First-principles data

Calculations on tetragonal Bi1 O6 Pa1 Ra2 in I4/m, no. 87 with r²SCAN yield a volume of 18.0 Å³ per atom.
Calculations on hexagonal Cr1 Ir2 Zn1 in P63/mmc, no. 194 with r²SCAN yield a magnetic moment of 0.00 μB per atom.